Computed values

According to r2SCAN meta-GGA, CuCoSnS4 (space group Imma) has an enthalpy of formation of -0.49 eV/atom. According to HSE06 hybrid DFT, the Sc 2p3/2 XPS peak of monoclinic Sc2Ti2O7 (space group C2/m) has a BE relative to the VBM of 397.84 eV. According to r2SCAN with spin–orbit coupling, electron carriers in beta-Ca3Al2N4 has an absolute Seebeck coefficient S(T = 900 K) at doping level N = 1e+18 cm⁻³ of -674 uV/K, an absolute Seebeck coefficient S(T = 900 K) at doping level N = 1e+19 cm⁻³ of -476 uV/K, an absolute Seebeck coefficient S(T = 900 K) at doping level N = 1e+20 cm⁻³ of -281 uV/K and an absolute Seebeck coefficient S(T = 900 K) at doping level N = 1e+21 cm⁻³ of -110 uV/K. At the r2SCAN meta-GGA level, monoclinic Ca2B2O5 (space group P2_1/c) shows a √⟨u²⟩ per Cartesian component for Ca at 298 K of 0.083 Å, a √⟨u²⟩ per Cartesian component for B at 298 K of 0.081 Å and a √⟨u²⟩ per Cartesian component for O at 298 K of 0.096 Å.